Task: estimate the r²SCAN result for Ba3InRuIrO9 (space group P63mc).
Answer: mh* (ab plane) 6.0 m_0 and c-axis hole effective mass 26 m_0